DFT results

Task: estimate the r²SCAN on HSE06 geometries result for W on Hf's site in monoclinic HfO2 (space group P21/c) (charge 0, spin 1, about C1 symmetry, nucleus: O with 1 W at 2.14 Å and 3 Hf at 2.16 to 2.24 Å, 2.14 Å from the atom with the most spin) (remark: in a test radical the isotropic part was over 25% off the all-electron value).
Answer: ¹⁷O Fermi contact term -2.76 MHz and ¹⁷O anisotropic hfi parameter (A∥ − a)/2 1.96 MHz

Task: estimate the PBEsol on HSE06 geometries result for a substitutional Ge impurity at the Si site adjacent to a substitutional C impurity at the Si site (GeSi–CSi) in quartz (silica) (space group P3_221) (charge -1, spin 1/2, about C1 symmetry, nucleus: O with 1 Si at 1.58 Å and 1 Ge at 1.80 Å, 1.8 Å from the atom with the most spin) (remark: this charge is never the stable one).
Answer: ¹⁷O Fermi contact term -73.9 MHz, ¹⁷O anisotropic hfi parameter (A∥ − a)/2 -4.22 MHz, oxygen-17 quadrupole coupling constant (QCC) -6.14 MHz and Voronoi atomic spin population ρ 0.032 electrons